Calculated properties

[RPBE on rescaled r2SCAN geometries] additional F atom in a-Cu50Ta50, gas-phase F2 in equilibrium with the half-filled most stable site, ideal-gas approximation, mean over simulation cells (remark: not checked against measurements; a learned potential made the glass): log10 of the gas pressure in bar (25 °C) = -56.9, log10 of the gas pressure in bar (100 °C) = -43.8, log10 of the gas pressure in bar (400 °C) = -20.5
[RPBE on rescaled r2SCAN geometries] additional Cl atom in a-Mo2C, gas-phase Cl2 in equilibrium with the half-filled most stable site, ideal-gas approximation, mean over simulation cells (remark: not checked against measurements; a site's energy may be too low, if the glass itself settled; a most stable site has a host atom moved to another place, and a lower one may have been missed; the glass itself settled at a site, which makes this unsure; a learned potential made the glass): log10 of the gas pressure in bar (25 °C) = 56.7, log10 of the gas pressure in bar (100 °C) = 47.2, log10 of the gas pressure in bar (400 °C) = 30.4